Simulation summary

PtNi3Si4 (Pmc21), +3% biaxial strain in the (001) plane by revTPSS -> density of states within about 0.4 eV of the Fermi energy 0.342 states/eV per atom
L10 TiGa (P4/mmm) by PW91 -> mean atomic volume 15.8 A^3/atom
S3 Se3 Sn2 Zr1, atomically thin sheet by DFT (r2SCAN) -> electron effective mass 0.39 m₀
Br1 Cl2 Cs1 Ge1 (P4/mmm, No. 123) by DFT-PBEsol -> mean atomic volume 29.9 A^3/atom